Computed values

isolated Zr adatom on Rh(111); PBEsol (remark: the same calculation in r2SCAN+rVV10 missed its lab check on barriers); hopping diffusion barrier in the easiest direction: 0.302 eV
a single Cu adatom on Pt(111) under 1.5% of biaxial tension; r2SCAN+rVV10 (remark: not checked against measurements; the slab's magnetism may be an artefact); hopping diffusion barrier in the easiest direction: 0.204 eV
single Co adatom on the Co/Cu(111) surface alloy with 25% Co in the top layer; r2SCAN+rVV10 (remark: not checked against measurements; the saddle is unconfirmed; the added element's arrangement is assumed); hopping diffusion barrier in the easiest direction: 0.158 eV
isolated F adatom on Mo(211); r2SCAN+rVV10 (remark: this method missed its lab check on barriers; the slab's magnetism may be an artefact); hopping diffusion barrier in the easiest direction: 0.463 eV; hopping diffusion barrier in the second easiest direction: 1.146 eV